DFT results

Nb<sub>2</sub>N (P-31m, no. 162), vacancy-assisted vanadium migration, on Nb's site, paired with a vacancy of Nb by DFT-r2SCAN -> QTAIM (Bader) net atomic charge of V at the saddle point 0.85 e, local magnetic moment on V in the transition state 0 μB, relaxation volume at the saddle point -5.6 Å3, d<sub>min</sub>(V-N) at the TS 2.04 Å, d<sub>min</sub>(V-Nb) at the TS 2.55 Å